DFT results

| Crystal | Symmetry | Method | Elastic constant C44 [GPa] | Poisson's ratio (Hill average) | Longitudinal speed of sound in a polycrystal [km/s] | Transverse speed of sound in a polycrystal [km/s] | Elastic Debye temperature [K] |
|---|---|---|---|---|---|---|---|
| rhombohedral magnesium mercury zinc telluride Mg₂HgZnTe₄ | #160 | PET-OMat-S (machine-learned potential) | 11.47 | 0.331 | 3.248 | 1.634 | 168.7 |